| Formula | System | Theory | Remark | ¹⁷O quadrupole coupling constant [MHz] |
|---|---|---|---|---|
| monoclinic zirconia | Mg at the Zr position neighboring Y at the Zr position, charge 0, spin 1/2, about C1 symmetry, nucleus: O with 1 O at 1.32 Å, 1 Mg at 2.30 Å and 1 Zr at 2.32 Å, with the most spin | PBEsol on HSE06 geometries | the sign means little, as η is near 1 | 13.6 |